K2MgCdSb2 [P-4m2], 121Sb Mössbauer spectrum by r2SCAN+rVV10 => Sb Mössbauer isomer shift with respect to InSb 0.85 mm/s, antimony nuclear quadrupole coupling e²Qq 4.49 mm/s, electric field gradient V_zz at Sb -10.3 ×10²¹ V/m², EFG asymmetry parameter η at the Sb site 0.64
Ir2La4Sb [Cmcm, No. 63], antimony-121 Mössbauer spectra by r²SCAN => Sb Mössbauer isomer shift with respect to InSb 1.07 mm/s, antimony nuclear quadrupole coupling e²Qq 3.08 mm/s, electric field gradient V_zz at Sb -7.03 ×10²¹ V/m², EFG asymmetry parameter η at the Sb site 0.07